Crystal  Symmetry  System  Method  Remark  Result
Sr2Pt5Ag5  Pmmm  Ni_Pt center (next to 5 Ag and 3 Pt), 1/10 substitution  r2SCAN+rVV10  doubtful: it includes the strain energy of another functional's geometry  energy of substitution 0.93 eV
(10-10)-oriented AuCuSn2 surface  P-3m1  7.3 Å slab  r²SCAN  -  surface energy γ 0.75 J/m²
(111)-oriented Ti6In2N surface  Fm-3m  4.8 Å slab  GGA-PBEsol  -  DOS near EF (about ±0.2 eV) 1.795 states/eV per atom
CaV2O5  Pmmn  Sb_Ca center, 1/4 substitution  GGA-PBEsol  -  a-axis lattice constant 3.575 Å; lattice parameter b 11.27 Å; unit-cell parameter c 4.857 Å; ⟨dNN⟩ (dopant site, 8-fold coordination) 2.442 Å; volume change per atom -0.014 %